First-principles data

Bi6Fe4O15 (P1) / r2SCAN+U / shear modulus G 27 GPa / elastic modulus 70 GPa
orthorhombic CoMnTiO4 (Imma, no. 74) / r2SCAN+U / shear modulus G 63 GPa / elastic modulus 166 GPa
monoclinic K2VO(SeO4)2 (Cc, no. 9) / DFT-r2SCAN / shear modulus G 13 GPa / elastic modulus 34 GPa
rhombohedral Mg10Mn9FeGe10O40 (R-3m, no. 166) / r2SCAN+U / shear modulus G 87 GPa / elastic modulus 224 GPa
Li2Pd(OH)6 (P-3) / r2SCAN+rVV10 / shear modulus G 32 GPa / elastic modulus 79 GPa
monoclinic MnGeO4 (P2/c, no. 13) / DFT-r2SCAN / shear modulus G 151 GPa / elastic modulus 376 GPa
MnScO3 (Cc) / DFT-r2SCAN / shear modulus G 72 GPa / elastic modulus 189 GPa
orthorhombic Mn4NiSi5 (P2_12_12_1, no. 19) / DFT-r2SCAN / shear modulus G 99 GPa / elastic modulus 250 GPa